Calculations on HfCo2Ir [P4/mmm] with r²SCAN yield a field gradient Vzz (Hf) of 3.26 ×10²¹ V/m², a quadrupole coupling size (Hf) of 265 MHz and a highest NQR line (Hf) of 56.9 MHz.

With r²SCAN, we obtain for tetragonal Ni4PtZn5 [P4/mmm] a field gradient Vzz (Pt) of 21.0 ×10²¹ V/m² and a field gradient's asymmetry (Pt) of 0.00.

With r²SCAN, we obtain for tetragonal MnNiPtZn [I-4m2] a field gradient Vzz (Pt) of 10.6 ×10²¹ V/m² and a field gradient's asymmetry (Pt) of 0.00.

With r²SCAN, we obtain for orthorhombic Y2AuGe3 [Fmmm] a field gradient Vzz (Au) of 1.74 ×10²¹ V/m², a field gradient's asymmetry (Au) of 0.15, a quadrupole coupling size (Au) of 23.1 MHz and a highest NQR line (Au) of 11.6 MHz.

With r²SCAN, we obtain for orthorhombic Ni5Ir [Cmmm] a field gradient Vzz (Ir) of -2.41 ×10²¹ V/m², a field gradient's asymmetry (Ir) of 0.54, a quadrupole coupling size (Ir) of 47.5 MHz and a highest NQR line (Ir) of 24.9 MHz.

With r2SCAN+rVV10, we obtain for monoclinic Ba4IrAuBr2 [P2/m] a field gradient Vzz (Ir) of -6.04 ×10²¹ V/m², a field gradient's asymmetry (Ir) of 0.41, a quadrupole coupling size (Ir) of 119 MHz, a highest NQR line (Ir) of 61.3 MHz, a field gradient Vzz (Au) of 13.0 ×10²¹ V/m² and a field gradient's asymmetry (Au) of 0.99.

Calculations on tetragonal Rb3Hg2Cl2F5 [I4/mmm] with r²SCAN yield a field gradient Vzz (Hg) of -11.7 ×10²¹ V/m², a field gradient's asymmetry (Hg) of 0.00, a quadrupole coupling size (Hg) of 109 MHz and a highest NQR line (Hg) of 54.6 MHz.

Calculations on hexagonal LaAu2Al3 [P6/mmm] with r²SCAN yield a field gradient Vzz (Au) of -17.7 ×10²¹ V/m² and a field gradient's asymmetry (Au) of 0.00.

With r²SCAN, we obtain for Ba8Rh2Ag [C2/m] a field gradient Vzz (Rh) of 7.07 ×10²¹ V/m², a field gradient's asymmetry (Rh) of 0.77, a field gradient Vzz (Ag) of 7.57 ×10²¹ V/m² and a field gradient's asymmetry (Ag) of 0.38.

Calculations on tetragonal Au2MnSn [P4/mmm] with r²SCAN yield a field gradient Vzz (Au) of -10.9 ×10²¹ V/m², a field gradient's asymmetry (Au) of 0.00, a quadrupole coupling size (Au) of 144 MHz and a highest NQR line (Au) of 72.0 MHz.

With r2SCAN+U, we obtain for trigonal CsFeOsO6 [P312] a field gradient Vzz (Os) of -12.6 ×10²¹ V/m², a field gradient's asymmetry (Os) of 0.00, a quadrupole coupling size (Os) of 262 MHz and a highest NQR line (Os) of 131 MHz.

Calculations on tetragonal Sc2FePtC [P4/mmm] with r²SCAN yield a field gradient Vzz (Pt) of 17.2 ×10²¹ V/m² and a field gradient's asymmetry (Pt) of 0.00.

With r²SCAN, we obtain for orthorhombic Mg8Au2Ga [Immm] a field gradient Vzz (Au) of 5.12 ×10²¹ V/m², a field gradient's asymmetry (Au) of 0.64, a quadrupole coupling size (Au) of 67.7 MHz and a highest NQR line (Au) of 36.1 MHz.

Calculations on TlHgInCl4 [C2/m] with r2SCAN+rVV10 yield a field gradient Vzz (Hg) of -2.29 ×10²¹ V/m², a field gradient's asymmetry (Hg) of 0.10, a quadrupole coupling size (Hg) of 21.5 MHz and a highest NQR line (Hg) of 10.7 MHz.

Calculations on tetragonal IrPt [P4/nmm] with r²SCAN yield a field gradient Vzz (Ir) of -2.25 ×10²¹ V/m², a field gradient's asymmetry (Ir) of 0.00, a quadrupole coupling size (Ir) of 44.3 MHz, a highest NQR line (Ir) of 22.2 MHz, a field gradient Vzz (Pt) of 0.72 ×10²¹ V/m² and a field gradient's asymmetry (Pt) of 0.00.

Calculations on AgGeIrO6 [C2/c] with r²SCAN yield a field gradient Vzz (Ir) of 5.29 ×10²¹ V/m², a field gradient's asymmetry (Ir) of 0.45, a quadrupole coupling size (Ir) of 104 MHz and a highest NQR line (Ir) of 53.9 MHz.

With r²SCAN, we obtain for monoclinic Pd5Au [C2/m] a field gradient Vzz (Au) of -0.71 ×10²¹ V/m², a field gradient's asymmetry (Au) of 0.36, a quadrupole coupling size (Au) of 9.39 MHz and a highest NQR line (Au) of 4.79 MHz.

With r²SCAN, we obtain for tetragonal V2AuGa [P4/nmm] a field gradient Vzz (Au) of -5.86 ×10²¹ V/m², a field gradient's asymmetry (Au) of 0.00, a quadrupole coupling size (Au) of 77.5 MHz and a highest NQR line (Au) of 38.8 MHz.

With r2SCAN+rVV10, we obtain for Rb2Hg2ThI6 [C2/m] a field gradient Vzz (Hg) of 4.60 ×10²¹ V/m² and a field gradient's asymmetry (Hg) of 0.44.

With r²SCAN, we obtain for orthorhombic NbPdPt [Cmcm] a field gradient Vzz (Pt) of 8.41 ×10²¹ V/m² and a field gradient's asymmetry (Pt) of 0.58.

Calculations on tetragonal LaNiIrGe2 [I-4m2] with r²SCAN yield a field gradient Vzz (Ir) of -13.7 ×10²¹ V/m², a field gradient's asymmetry (Ir) of 0.00, a quadrupole coupling size (Ir) of 270 MHz and a highest NQR line (Ir) of 135 MHz.

Calculations on rhombohedral K3Ce3PuS8 [R-3m] with r2SCAN+rVV10 yield a field gradient Vzz (K) of -1.34 ×10²¹ V/m², a field gradient's asymmetry (K) of 0.30, a quadrupole coupling size (K) of 1.96 MHz and a highest NQR line (K) of 0.993 MHz.

Calculations on PdPtCu2 [P4/mmm] with r²SCAN yield a field gradient Vzz (Pt) of -1.34 ×10²¹ V/m² and a field gradient's asymmetry (Pt) of 0.00.

With r²SCAN, we obtain for triclinic Pd8Au2S [P-1] a field gradient Vzz (Au) of 2.31 ×10²¹ V/m², a field gradient's asymmetry (Au) of 0.51, a quadrupole coupling size (Au) of 30.5 MHz and a highest NQR line (Au) of 15.9 MHz.

Calculations on tetragonal SrHf2Pt2 [I4/mmm] with r²SCAN yield a field gradient Vzz (Hf) of 23.4 ×10²¹ V/m².

With r²SCAN, we obtain for orthorhombic La4Pd3Au [Pmm2] a field gradient Vzz (Au) of 17.8 ×10²¹ V/m², a field gradient's asymmetry (Au) of 0.03, a quadrupole coupling size (Au) of 235 MHz and a highest NQR line (Au) of 118 MHz.

Calculations on rhombohedral TlOsF6 [R-3m] with r²SCAN yield a field gradient Vzz (Os) of -2.28 ×10²¹ V/m², a field gradient's asymmetry (Os) of 0.01, a quadrupole coupling size (Os) of 47.4 MHz and a highest NQR line (Os) of 23.7 MHz.

Calculations on trigonal CaPbHgCl6 [P-31c] with r2SCAN+rVV10 yield a field gradient Vzz (Hg) of 0.58 ×10²¹ V/m², a field gradient's asymmetry (Hg) of 0.00, a quadrupole coupling size (Hg) of 5.43 MHz and a highest NQR line (Hg) of 2.72 MHz.

Calculations on Ba2RhAu [Amm2] with r²SCAN yield a field gradient Vzz (Au) of 27.6 ×10²¹ V/m², a field gradient's asymmetry (Au) of 0.87, a quadrupole coupling size (Au) of 365 MHz and a highest NQR line (Au) of 204 MHz.

Calculations on orthorhombic RbLa2AuS4 [Cmcm] with r2SCAN+rVV10 yield a field gradient Vzz (Au) of -8.47 ×10²¹ V/m², a field gradient's asymmetry (Au) of 0.66, a quadrupole coupling size (Au) of 112 MHz and a highest NQR line (Au) of 59.9 MHz.

With r²SCAN, we obtain for NaPb2OsO6 [P21/c] a field gradient Vzz (Os) of -4.59 ×10²¹ V/m², a field gradient's asymmetry (Os) of 0.94, a quadrupole coupling size (Os) of 95.4 MHz and a highest NQR line (Os) of 54.3 MHz.

With r²SCAN, we obtain for rhombohedral Sr3EuIrO6 [R-3c] a field gradient Vzz (Ir) of 15.9 ×10²¹ V/m² and a field gradient's asymmetry (Ir) of 0.00.